Computed values

We ran revTPSS on Al2RhIr (P4/mmm) ((001) plane strained biaxially by +1%) and found that its average volume per atom is 13.4 Å3/atom.

We ran GFN1-xTB (tight binding) on ReMoW2S8 (P-6m2) (at 2 gigapascals) (remark: doubtful: it relaxed to a cell whose proportions differ from the given one's by over 8%) and found that its average volume per atom is 16.7 Å3/atom.